Computed values

## tetragonal CuOTl (P4₁)
r2SCAN+U results
volume: 20.0 Å³ per atom

## cubic F₆In₃Mo (Fm3̄m)
r2SCAN+U results
volume: 19.2 Å³ per atom

## monoclinic Ga₂KTe₃Tl (C2/m)
r2SCAN+rVV10 results
volume: 33.9 Å³ per atom

## cubic Al₃GaP₄ (P4̄3m)
DFT-HSE06 results
volume: 20.5 Å³ per atom